When Y3Zn3Si2 (space group Cmcm, orthorhombic) is calculated with r2SCAN, the real part of the dielectric function at 633 nm is 1.2 and the absorptive part ε_2 of the complex permittivity for 633 nm light is 19.